With vdW-DF2, we obtain for SiMe3F adsorbed on bare Mo(110) (coverage 0.89 × 10¹⁴ cm⁻², molecular state) (remark: at best metastable, as a reacted form is lower in r2SCAN+rVV10) a shortest bond from adsorbate F to surface Mo of 2.48 Å.